First-principles data

ordered Hf0.5Zr0.5O2 [#7], Ti(Hf)-Y(Zr), polar orthorhombic phase, Hf and Zr in alternate (001) planes, charge 0, spin 1/2, about C1 symmetry, nucleus: O with 1 Ti at 2.03 Å, 1 Hf at 2.11 Å, 1 O at 2.23 Å and 1 Y at 2.38 Å, with the most spin
functional: PBEsol on HSE06 geometries
remark: a lower, rearranged state exists
isotropic ¹⁷O hyperfine constant A_iso: -38.8 MHz
uniaxial hyperfine constant b of the oxygen-17 nucleus (A∥ = a + 2b): -65.6 MHz
¹⁷O nuclear quadrupole coupling e²Qq/h: -6.04 MHz
net spin within the atom's Voronoi cell: 0.431 electrons